Calculated properties

4H-SiC (P63mc), 4H polytype; PBEsol (partly with r²SCAN force constants) + Boltzmann transport (3- and 4-phonon and isotope scattering) (remark: not checked against measurements); lattice thermal conductivity at 300 K (perpendicular to c) 454 W/(m K); lattice thermal conductivity at 300 K (along c) 368 W/(m K) [measured: thermal conductivity 324 W/(m K) (4H, single crystal, along c, 300 K, semi-insulating)]